r2SCAN predicts that CaSnN2 (R-3m, No. 166) has a density of 5.94 g/cm³, an energy above competing phases of -85 meV/atom and a cohesive energy of 4.33 eV/atom.